transition-state theory on rev-vdW-DF2//r2SCAN+rVV10 predicts that the reaction MoOCl4 → MoOCl4* (with its Mo=O added across a bond of the surface's Si, which opens) on α-cristobalite SiO2(101) with 4.9 Cl per nm² (1.63 nm² cell, gas at 10 Pa) (remark: this method missed its lab check on sticking probabilities; the product can fall back, so it assumes a further step that takes 1 s; with estimated vibrations) has a log10 of the net rate per site in s⁻¹ at 150 °C, ignoring competing reactions of -34.1, a log10 of the net rate per site in s⁻¹ at 250 °C, ignoring competing reactions of -30.2, a log10 of the net rate per site in s⁻¹ at 350 °C, ignoring competing reactions of -27.5 and a log10 of the net rate per site in s⁻¹ at 450 °C, ignoring competing reactions of -25.6.

rev-vdW-DF2//r2SCAN+rVV10 gives bis(tert-butylimido)bis(dimethylamido)molybdenum adsorbed on a full inhibitor layer of acetic acid (bound by AcOH + OH* → C2H3O2* + H2O; 5.4 per nm²), less one molecule per cell, on a-Al₂O₃ with an OH site density of 7.2 sites/nm² (1.11 nm² cell) (remark: not checked against measurements; crowded by its periodic images; one patch of a glass that a learned potential made; the reference layer relaxed to a lower form; the slab has a lower form) an adsorption energy of the intact molecule, negative when bound of -0.99 eV.

transition-state theory on rev-vdW-DF2//r2SCAN+rVV10 gives the reaction Ru(acac)2(CO)2 → Ru(acac)(CO)2* + acac* (Ru(acac)2(CO)2 = bis(acetylacetonato)dicarbonylruthenium) at a full inhibitor layer of butanethiol (bound by BuSH → C4H9S* + ½ H2; 5.7 per nm²) on bare ruthenium(0001) (1.57 nm² cell, gas at 10 Pa) (remark: not checked against measurements; a structure isn't fully relaxed; a surface atom is drawn up, over an unknown barrier; from a constrained structure, not a true saddle; with estimated vibrations) a log10 of the forward rate constant from the adsorbed state (s⁻¹) at 250 °C of -65.4.

r2SCAN+rVV10 predicts that the reaction [C6H6N]* + Hf(OiPr)4 → OiPr* + [C6H6N]Hf(OiPr)3 (Hf(OiPr)4 = tetraisopropoxohafnium) at a full inhibitor layer of aniline (bound by aniline + OH* → C6H6N* + H2O; 4.2 per nm²) on a-HfO₂ with an OH site density of 6.7 sites/nm² (1.19 nm² cell) (remark: not checked against measurements; one patch of a glass that a learned potential made) has a reaction energy to the adsorbed products, relative to the separated reactants of -0.39 eV.

optB88-vdW//r2SCAN+rVV10 predicts that tetrakis(dimethylamido)hafnium adsorbed on a full inhibitor layer of (dimethylamino)trimethylsilane (bound by SiMe3(NMe2) + H* → SiC3H9* + C2H7N; 3.3 per nm²) on Si₀.₅Ge₀.₅(100) terminated with OH on the Si atom and H on the Ge atom of every dimer, on alternate sides of the row (1.22 nm² cell) (remark: not checked against measurements; one random arrangement of the alloy) has an adsorption energy of the intact molecule, negative when bound of -0.82 eV.

transition-state theory on rev-vdW-DF2//r2SCAN+rVV10 gives tetrakis(dimethylamido)hafnium adsorbed on a full inhibitor layer of butanethiol (bound by BuSH + NH2* → C4H9S* + NH3; 3.4 per nm²), less one molecule per cell, on NH₂/H-terminated Si(100)-(2×1) (one of each per dimer, all NH₂ on the same side of the dimer row) (1.18 nm² cell, gas at 10 Pa) (remark: not checked against measurements; with estimated vibrations) a log10 of the equilibrium fractional coverage by the intact molecule at 250 °C, ignoring reactions of -8.8.

r2SCAN+rVV10 gives the reaction MoOCl3* + H2 → MoHOCl2* + HCl on amorphous MoO3 with 4.1 OH per nm² (a model of molybdenum's native oxide), carrying the product of MoOCl4 → MoOCl3* + Cl* (1.46 nm² cell) (remark: not checked against measurements; a higher saddle may lie on the way; a lower path may exist; one patch of a glass that a learned potential made; the precursor's own reaction is doubtful) an activation barrier relative to the adsorbed state of 1.34 eV and a ΔETS (vs. separated reactants) of 1.31 eV.

transition-state theory on rev-vdW-DF2//r2SCAN+rVV10 predicts that the reaction O-H* + Ru(EtCp)2 → O-Ru(EtCp)* + EtCpH (Ru(EtCp)2 = bis(ethylcyclopentadienyl)ruthenium) at a full inhibitor layer of bis(dimethylamino)dimethylsilane (bound by SiMe2(NMe2)2 + H* → SiC4H12N* + C2H7N; 1.9 per nm²), less one molecule per cell, on OH-terminated disordered RuO₂ layer on Ru(0001) at 3.8 OH/nm², modelling native ruthenium oxide (1.57 nm² cell, gas at 10 Pa) (remark: not checked against measurements; its electronic state is in doubt; one patch of a glass that a learned potential made; with estimated vibrations) has a log10 of the net rate per site in s⁻¹ at 150 °C, ignoring competing reactions of -11.7, a log10 of the net rate per site in s⁻¹ at 250 °C, ignoring competing reactions of -9.8 and a log10 of the net rate per site in s⁻¹ at 350 °C, ignoring competing reactions of -8.5.

transition-state theory on r2SCAN+rVV10 gives the reaction [C4H9S]* + Si(NCO)4 → NCO* + [C4H9S]Si(NCO)3 at a full inhibitor layer of butanethiol (bound by BuSH → C4H9S* + ½ H2; 6.1 per nm²), less one molecule per cell, on bare copper(111) (1.48 nm² cell, gas at 10 Pa) (remark: not checked against measurements; with estimated vibrations) a log10(k_des/s⁻¹) of the gaseous product at 250 °C of 12.3 and a log10 of the reaction probability at 250 °C of -19.4.

optB88-vdW//r2SCAN+rVV10 gives the reaction O-H* + Ru(C6H6)(chd) → O-Ru(C6H6)(chd·H)* (Ru(C6H6)(chd) = (benzene)(1,3-cyclohexadiene)ruthenium) on TiN(111), with a full layer of O in the places of the next N, and H on one O in three (0.93 nm² cell) (remark: not checked against measurements) a reaction energy to the adsorbed products relative to the separated reactants (annealed surface) of -0.74 eV.

r2SCAN+rVV10 predicts that MoCl5 adsorbed on a full inhibitor layer of butylphosphonic acid (bound by BuPO3H2 + OH* → PC4H10O3* + H2O; 4.5 per nm²) on hydroxylated m-ZrO₂(1̄11) with 4.5 bridging OH/nm² (1.33 nm² cell) (remark: not checked against measurements; the reference layer relaxed to a lower form) has an adsorption energy of the intact molecule, negative when bound of -0.67 eV.

transition-state theory on rev-vdW-DF2//r2SCAN+rVV10 (no better than guessing on published processes) gives the initial uptake of RuO4 with no inhibitor on bare Ru(0001) versus hydroxylated monoclinic HfO2(-111), with 2.3 terminal OH and 2.3 bridging OH per nm² (precursor at 10 Pa) (remark: this method missed its lab check on sticking probabilities; first steps on ideal surfaces, not a film's selectivity; the limits are for a further step that takes 1 s or no time; this approach missed its lab check on selectivity; uptake on Ru(0001) may be too high; uptake on crystalline HfO2 may be too low) a lower limit of log10 of the uptake rate on Ru(0001) over that on crystalline HfO2 (150 °C) of 5.1, a lower limit of log10 of the uptake rate on Ru(0001) over that on crystalline HfO2 (250 °C) of 5.0, a lower limit of log10 of the uptake rate on Ru(0001) over that on crystalline HfO2 (350 °C) of 5.0, a upper limit of log10 of the uptake rate on Ru(0001) over that on crystalline HfO2 (150 °C) of 11.0, a upper limit of log10 of the uptake rate on Ru(0001) over that on crystalline HfO2 (250 °C) of 12.3 and a upper limit of log10 of the uptake rate on Ru(0001) over that on crystalline HfO2 (350 °C) of 13.2.

HSE06-D3(BJ)//r2SCAN+rVV10 predicts that the reaction Mo(NMe2)3* + H2 → MoH(NMe2)2* + HNMe2 on amorphous TiO2 with 4.1 OH per nm², carrying the product of O-H* + Mo(NMe2)4 → O-Mo(NMe2)3* + HNMe2 (1.46 nm² cell) (remark: not checked against measurements; its electronic state is in doubt; one patch of a glass that a learned potential made; the precursor's own reaction is doubtful) has an overall energy change of reaction from isolated reactants to isolated products of 1.40 eV and a by-product desorption energy of 1.61 eV.

rev-vdW-DF2//r2SCAN+rVV10 gives the reaction O-H* + Ru(C6H6)(chd) → O-Ru(C6H6)(chd·H)* (Ru(C6H6)(chd) = (benzene)(1,3-cyclohexadiene)ruthenium) on OH- and NH-terminated β-Si₃N₄(0001) (6.0 OH/nm², 6.0 NH/nm²) (1.50 nm² cell) (remark: not checked against measurements; the slab has a lower form) a reaction energy to the adsorbed products, relative to the separated reactants of -0.02 eV.

HSE06-D3(BJ)//r2SCAN+rVV10 predicts that the reaction O-[C3H9Si]* + MoCl5 → O-MoCl4* + [C3H9Si]Cl at a full inhibitor layer of (dimethylamino)trimethylsilane (bound by SiMe3(NMe2) + H* → SiC3H9* + C2H7N; 2.8 per nm²) on hydroxylated wurtzite ZnO(0001), with 5.6 bridging OH per nm² (1.44 nm² cell) (remark: not checked against measurements; a surface atom is drawn up, over an unknown barrier; may be too low, as electrons probably enter the slab's coarsely sampled conduction band; other bonds change too; the polar slab has an unscreened field) has a reaction energy to the adsorbed products, relative to the separated reactants of -2.49 eV and an overall energy change of reaction from isolated reactants to isolated products of -2.45 eV.

r2SCAN+rVV10 predicts that Mo(CO)6 adsorbed on a full inhibitor layer of octylphosphonic acid (bound by OctPO3H2 → PC8H18O3* + ½ H2; 5.9 per nm²) on bare molybdenum(110) (1.54 nm² cell) (remark: not checked against measurements) has an adsorption energy of the intact molecule, negative when bound of -0.38 eV.